DFT results

| Formula | System | Method | Remark | Electronic energy of reaction [eV] | Reaction free energy ΔG(T = 200 °C, pi = 1 bar for each gas) [eV] | Reaction free energy ΔG(T = 300 °C, pi = 1 bar for each gas) [eV] | Reaction free energy ΔG(T = 400 °C, pi = 1 bar for each gas) [eV] |
|---|---|---|---|---|---|---|---|
| the reaction 5 TiSi(s) + Si2Cl6(g) → 7/2 TiSi2(s) + 3/2 TiCl4(g) | - | rev-vdW-DF2 | this method missed its lab check, putting depositions too far uphill | -0.95 | -1.47 | -1.56 | -1.65 |
| the reaction Ru(cod)(CO)3(g) + 19/2 O2(g) → Ru(s) + 11 CO2(g) + 6 H2(g) | cod: 1,5-cyclooctadiene | RPBE//rev-vdW-DF2 | this method missed its lab check, putting depositions too far uphill | -38.09 | -42.53 | -43.27 | -44.03 |
| reaction Rh(acac)3(g) + 12 O2(g) → Rh(s) + 15 CO2(g) + 21/2 H2(g) | acac: acetylacetonate | optB88-vdW//rev-vdW-DF2 | this method missed its lab check, putting depositions too far uphill | -45.29 | -54.31 | -55.82 | -57.35 |
| NiSi2(s) formation via Ni(CO)4(g) + 2 SiH3N(CH3)2(g) → NiSi2(s) + 2 CH3NCH2(g) + 4 CO(g) + 4 H2(g) | - | rev-vdW-DF2 | this method missed its lab check, putting depositions too far uphill | 4.38 | -0.51 | -1.39 | -2.27 |